[LAK on r2SCAN geometries] amorphous InGaZnO4, Ga atom (bonded to 4 O; 3.15 Å from the defect) at an O vacancy (charge +2; the missing O was bonded to 1 Ga and 2 Zn; nearest metals Zn at 2.2 Å, Ga at 2.5 Å, Zn at 2.8 Å, Ga at 3.1 Å and Ga at 3.5 Å) (remark: such values missed their lab check; a learned potential made the glass): ⁷¹Ga QCC (C_Q) = -28.3 MHz
[HSE06 on r2SCAN geometries] indium gallium oxide (amorphous, 2 In per 1 Ga), Ga atom (bonded to 5 O; 3.31 Å from the defect) at an O vacancy (charge 0; the missing O was bonded to 3 In and 1 Ga; nearest metals In at 1.7 Å, In at 2.0 Å, Ga at 2.2 Å, In at 2.7 Å and Ga at 3.3 Å) (remark: such values missed their lab check; a learned potential made the glass; includes a lasting rearrangement of the glass; the sign means little, as η is near 1): ⁷¹Ga QCC (C_Q) = 15.9 MHz
[LAK on r2SCAN geometries] non-crystalline Ga2O3, Ga atom (bonded to 4 O; 1.91 Å from the defect) at an O vacancy (charge +2; the missing O was bonded to 3 Ga; nearest metals Ga at 1.9 Å, Ga at 2.0 Å, Ga at 2.1 Å, Ga at 2.7 Å and Ga at 2.9 Å) (remark: such values missed their lab check; a learned potential made the glass; the sign means little, as η is near 1): ⁷¹Ga QCC (C_Q) = -14.1 MHz